Computed values

formula; symmetry; system; functional; remark; result
macedonite (PTO); -; Cr_Ti; DD-RSH-CAM; this method missed its lab check on levels; "no-phonon line energy for electron trapping by the defect in charge state 0 3.28 eV; Franck–Condon relaxation energy on electron trapping by the 0 charge state 1.40 eV; mean energy of the phonons coupled to electron capture by a center of charge 0 88 meV; classical CC-diagram barrier to nonradiative electron trapping by a defect of charge 0 0.63 eV; emission peak energy for radiative electron capture in charge state 0 1.88 eV; full width at half maximum of the emission band at room temperature for electron capture at charge 0 0.85 eV"
4H-silicon carbide; -; Nb_Si, at the 2a Wyckoff position with 4 C nearest neighbours, average distance 1.88 Å; DD-RSH-CAM; -; "ZPL energy for hole capture by the 0 charge state 2.22 eV; Franck–Condon shift for hole capture at charge 0 0.37 eV; mean phonon energy ħω for hole capture at q = 0 86 meV; Huang–Rhys factor S (lower bound, hole capture, q = 0) 4.3; ΔE_b (classical, nonradiative hole capture, q = 0) 2.34 eV; E_em (radiative h⁺ capture, initial charge 0) 1.85 eV"
zinc-blende boron nitride; -; Na_B; r²SCAN with HSE06 band edges + a polaron self-interaction correction; -; "no-phonon line energy for electron trapping by the defect in charge state -1 2.94 eV; Franck–Condon relaxation energy on electron trapping by the -1 charge state 0.63 eV; mean energy of the phonons coupled to electron capture by a center of charge -1 129 meV; lower bound on the Huang–Rhys factor S for electron capture in charge state -1 4.8; classical CC-diagram barrier to nonradiative electron trapping by a defect of charge -1 2.13 eV; full width at half maximum of the emission band at room temperature for electron capture at charge -1 0.67 eV"
InAl7N8; Cm; Ta on Al's site, an ordered alloy, on the 4b site with 4 N neighbours at a mean 1.90 Å; r²SCAN with HSE06 band edges; -; "ZPL energy for hole capture by the +1 charge state 3.22 eV; Franck–Condon shift for hole capture at charge +1 0.93 eV; mean phonon energy ħω for hole capture at q = +1 74 meV; Huang–Rhys factor S (lower bound, hole capture, q = +1) 12.5; ΔE_b (classical, nonradiative hole capture, q = +1) 1.41 eV; emission linewidth at room temperature for hole capture by the +1 charge state 0.65 eV"
3R-molybdenum disulphide; -; Si_S, at the 3a Wyckoff position with 3 Mo nearest neighbours, average distance 2.40 Å; DFT-HSE06; a lower state may be missing; "no-phonon line energy for electron trapping by the defect in charge state 0 1.01 eV; Franck–Condon relaxation energy on electron trapping by the 0 charge state 0.13 eV; mean energy of the phonons coupled to electron capture by a center of charge 0 40 meV; lower bound on the Huang–Rhys factor S for electron capture in charge state 0 3.3; classical CC-diagram barrier to nonradiative electron trapping by a defect of charge 0 1.45 eV; emission peak energy for radiative electron capture in charge state 0 0.88 eV"
zinc-blende indium phosphide; -; Ti_In; DD-RSH-CAM; this method missed its lab check on levels; "no-phonon line energy for electron trapping by the defect in charge state +1 1.01 eV; Franck–Condon relaxation energy on electron trapping by the +1 charge state 0.22 eV; mean energy of the phonons coupled to electron capture by a center of charge +1 39 meV; lower bound on the Huang–Rhys factor S for electron capture in charge state +1 5.7; classical CC-diagram barrier to nonradiative electron trapping by a defect of charge +1 0.69 eV; emission peak energy for radiative electron capture in charge state +1 0.79 eV"
carbon; #227; W_C; DD-RSH-CAM; -; "no-phonon line energy for electron trapping by the defect in charge state +1 4.22 eV; Franck–Condon relaxation energy on electron trapping by the +1 charge state 0.19 eV; mean energy of the phonons coupled to electron capture by a center of charge +1 96 meV; lower bound on the Huang–Rhys factor S for electron capture in charge state +1 2.0; classical CC-diagram barrier to nonradiative electron trapping by a defect of charge +1 21.10 eV; emission peak energy for radiative electron capture in charge state +1 4.02 eV"
disilicon dinitride oxide; #36; Ru_Si; DFT-HSE06; -; "ZPL energy for hole capture by the -1 charge state 3.58 eV; Franck–Condon shift for hole capture at charge -1 1.15 eV; mean phonon energy ħω for hole capture at q = -1 81 meV; Huang–Rhys factor S (lower bound, hole capture, q = -1) 14.2; ΔE_b (classical, nonradiative hole capture, q = -1) 1.28 eV; E_em (radiative h⁺ capture, initial charge -1) 2.43 eV"
zinc-blende aluminum arsenide; #216; Moᵢ; DD-RSH-CAM; "a lower state may be missing; this method missed its lab check on levels"; "ZPL energy for hole capture by the 0 charge state 1.13 eV; Franck–Condon shift for hole capture at charge 0 0.19 eV; mean phonon energy ħω for hole capture at q = 0 41 meV; Huang–Rhys factor S (lower bound, hole capture, q = 0) 4.8; ΔE_b (classical, nonradiative hole capture, q = 0) 1.13 eV; E_em (radiative h⁺ capture, initial charge 0) 0.94 eV"
zinc-blende boron phosphide; -; Sb_B; DD-RSH-CAM; -; "ZPL energy for hole capture by the +1 charge state 1.07 eV; Franck–Condon shift for hole capture at charge +1 0.06 eV; E_em (radiative h⁺ capture, initial charge +1) 1.01 eV; emission linewidth at room temperature for hole capture by the +1 charge state 0.13 eV"
ZrO2; Pca21; Mo on Zr's site; DFT-HSE06; -; "no-phonon line energy for electron trapping by the defect in charge state +1 2.93 eV; Franck–Condon relaxation energy on electron trapping by the +1 charge state 1.01 eV; mean energy of the phonons coupled to electron capture by a center of charge +1 78 meV; lower bound on the Huang–Rhys factor S for electron capture in charge state +1 12.9; classical CC-diagram barrier to nonradiative electron trapping by a defect of charge +1 0.91 eV; emission peak energy for radiative electron capture in charge state +1 1.92 eV"
rutile germania; #136; P_O; r²SCAN with HSE06 band edges; this method missed its lab check on levels; "ZPL energy for hole capture by the -1 charge state 3.56 eV; Franck–Condon shift for hole capture at charge -1 1.02 eV; mean phonon energy ħω for hole capture at q = -1 64 meV; Huang–Rhys factor S (lower bound, hole capture, q = -1) 16.0; ΔE_b (classical, nonradiative hole capture, q = -1) 1.58 eV; emission linewidth at room temperature for hole capture by the -1 charge state 0.66 eV"